{"compound": "near-interface N_O with added H in a-SiO₂/a-InGaZnO₄ (model 2)", "system": "z = 1.5 Å into amorphous InGaZnO₄, with z = 0 at interface 1", "method": "HISS", "remark": "one site in one model; the passivant doesn't stay bonded at the defect; a nearby site is lower; a lower state of another sort isn't counted; includes a wider rearrangement of the stack; an unsure charge correction; its depth differs with its charge; not checked against measurements", "energy required to remove the H atom to a free atom, with the Fermi level at midgap of amorphous InGaZnO₄ [eV]": 4.86}
{"compound": "V_O with added H near the a-Al₂O₃/a-InGaZnO₄ interface", "system": "z = 2.5 Å into amorphous InGaZnO₄, with z = 0 at interface 2", "method": "r2SCAN", "remark": "one site in one model; the passivant doesn't stay bonded at the defect; includes a wider rearrangement of the stack; its depth differs with its charge; not checked against measurements", "H binding energy with E_F at the conduction band edge of a-InGaZnO₄ (free-atom reference, positive = bound) [eV]": 3.73}
{"compound": "a Si dangling bond (backed by two Si and one Ge) with added H near the interface of SiO2 on Si0.75Ge0.25(110) strained to Si", "system": "0.9 Å into the Si0.75Ge0.25 from interface 2", "method": "HISS", "remark": "one site in one model; a lower structure may be missing; the same calculation in HSE06 missed its lab check", "binding energy E_b referenced to an isolated H atom, positive for a bound state, with the defect charge unchanged at 0 [eV]": 3.39, "energy released on binding a free H atom when E_F lies at the top of the Si₀.₇₅Ge₀.₂₅ valence band [eV]": 3.36, "energy released on binding a free H atom with the Fermi level in the middle of the Si₀.₇₅Ge₀.₂₅ band gap [eV]": 3.39, "binding energy relative to an isolated H atom with the Fermi level at the conduction band minimum of Si₀.₇₅Ge₀.₂₅ (positive = bound) [eV]": 3.39}
{"compound": "an O dangling bond (backed by one Si) with added H near the interface of SiO2 on Si(001) (model 4)", "system": "7.4 Å into the amorphous SiO2 from interface 1", "method": "HSE06", "remark": "one site in one model; a lower structure may be missing; this method missed its lab check", "binding energy E_b referenced to an isolated H atom, positive for a bound state, with the defect charge unchanged at 0 [eV]": 5.53, "energy required to remove H as a free atom with E_F at the top of the Si valence band [eV]": 5.53, "energy required to remove H as a free atom with E_F at the center of the Si bandgap [eV]": 4.98, "E_b vs. free H atom (E_F = E_C of Si, positive if bound) [eV]": 4.42}
{"compound": "N_O-H complex near the a-HfO₂/a-InGaZn₄O₇ interface", "system": "z = 0.5 Å into amorphous InGaZn₄O₇, with z = 0 at interface 1", "method": "HSE06", "remark": "one site in one model; its depth differs with its charge; the passivant doesn't stay bonded at the defect; a nearby site is lower; a lower state of another sort isn't counted; includes a wider rearrangement of the stack; not checked against measurements", "H binding energy with E_F at the valence band edge of a-InGaZn₄O₇ (free-atom reference, positive = bound) [eV]": 7.46, "energy required to remove the H atom to a free atom, with the Fermi level at midgap of amorphous InGaZn₄O₇ [eV]": 4.98}
{"compound": "a Si dangling bond (backed by two N and one O) with added H near the interface of Si2N2O on Si(001)", "system": "3.5 Å into the amorphous Si2N2O from interface 1", "method": "HISS", "remark": "one site in one model; a lower structure may be missing; not checked against measurements", "binding energy E_b referenced to an isolated H atom, positive for a bound state, with the defect charge unchanged at 0 [eV]": 4.16, "energy required to remove H as a free atom with E_F at the top of the Si valence band [eV]": 4.16, "energy required to remove H as a free atom with E_F at the center of the Si bandgap [eV]": 4.16, "E_b vs. free H atom (E_F = E_C of Si, positive if bound) [eV]": 4.16}
{"compound": "V_O with added H near the a-Al₂O₃/a-InGa₃Zn₂O₈ interface", "system": "z = 2.6 Å into amorphous InGa₃Zn₂O₈, with z = 0 at interface 1", "method": "r2SCAN", "remark": "one site in one model; includes a wider rearrangement of the stack; a lower structure may be missing; the passivant doesn't stay bonded at the defect; not checked against measurements", "H binding energy with E_F at the valence band edge of a-InGa₃Zn₂O₈ (free-atom reference, positive = bound) [eV]": 4.38, "energy required to remove the H atom to a free atom, with the Fermi level at midgap of amorphous InGa₃Zn₂O₈ [eV]": 3.53, "H binding energy with E_F at the conduction band edge of a-InGa₃Zn₂O₈ (free-atom reference, positive = bound) [eV]": 2.67}
{"compound": "W on Ga's site with added H near the interface of amorphous HfO2 on amorphous InGa3Zn2O8", "system": "1.5 Å into the amorphous InGa3Zn2O8 from interface 1", "method": "HSE06", "remark": "one site in one model; includes a wider rearrangement of the stack; not checked against measurements", "H binding energy with E_F at the conduction band edge of a-InGa₃Zn₂O₈ (free-atom reference, positive = bound) [eV]": 3.70}
{"compound": "a C dangling bond (backed by three Si) with added H near the interface of SiO2 on the polar faces of 4H-SiC", "system": "1.0 Å into the 4H-SiC from interface 2, the C face, (000-1), of 4H-SiC against SiO2", "method": "r2SCAN", "remark": "one site in one model; a lower structure may be missing; the same calculation in HSE06 missed its lab check", "binding energy E_b referenced to an isolated H atom, positive for a bound state, with the defect charge unchanged at 0 [eV]": 4.41, "energy required to remove the bound H as a free atom when the Fermi level lies at the 4H-SiC valence band maximum (VBM) [eV]": 4.41, "energy released on binding a free H atom with the Fermi level in the middle of the 4H-SiC band gap [eV]": 4.41, "E_b vs. free H atom (E_F = E_c of 4H-SiC, > 0 if bound) [eV]": 3.18}
{"compound": "V_O with added H near the a-HfO₂/a-SiO₂ interface", "system": "z = 0.3 Å into amorphous HfO₂, with z = 0 at interface 1", "method": "r2SCAN", "remark": "one site in one model; a lower structure may be missing; not checked against measurements", "energy required to remove the H atom to a free atom, with the Fermi level at midgap of amorphous HfO₂ [eV]": 3.19}
{"compound": "Si dangling bond (backed by two Si and one O) with added H near the interface of HfO2/SiO2 on Si(001) (model 2)", "system": "0.6 Å deep in Si, interface 4, bottom Si(001)/SiO₂ interface", "method": "HISS", "remark": "one site in one model; a lower structure may be missing; the same calculation in HSE06 missed its lab check", "binding energy E_b referenced to an isolated H atom, positive for a bound state, with the defect charge unchanged at 0 [eV]": 3.71, "energy required to remove H as a free atom with E_F at the top of the Si valence band [eV]": 3.40, "energy required to remove H as a free atom with E_F at the center of the Si bandgap [eV]": 3.71, "E_b vs. free H atom (E_F = E_C of Si, positive if bound) [eV]": 3.71}